Calculated properties

Task: estimate the a learned potential (on structures that it relaxed and DFT didn't) result for Ba1 Co2 F6 [Fm-3m] (ion: F, by: vacancy, directions: 3).
Answer: F vacancy migration barrier for 3D diffusion (machine-learning potential) 0.43 eV

Q: What does a learned potential (on structures that it relaxed and DFT didn't) give for KHgF3 [Pnma] (ion: F, by: vacancy, directions: 3)?
A: The F vacancy migration barrier for 3D diffusion (machine-learning potential) is 0.21 eV.